Computed values

Task: estimate the PET-OMat-S (machine-learned potential) result for Sc3Mn2Ag (P4/mmm, No. 123).
Answer: V/N 18.1 Å^3/atom

Task: estimate the r²SCAN result for Mg2Hg2Se3Te (Cm, No. 8) (in the Cd2Hg2Se3Te lattice).
Answer: theoretical band-gap energy 0.00 eV